Crystal, Symmetry, Method, Formation energy [eV atom⁻¹]
monoclinic PtCoSe4, "P2/m, no. 10", r2SCAN+rVV10, -0.4
monoclinic C10H16N6NiO6, "P21/c, no. 14", r2SCAN+rVV10, -0.2
Nb5Mo4Pt, P4/mmm, r2SCAN, -0.2
NaTl2GaF6, Fm-3m, r2SCAN, -2.6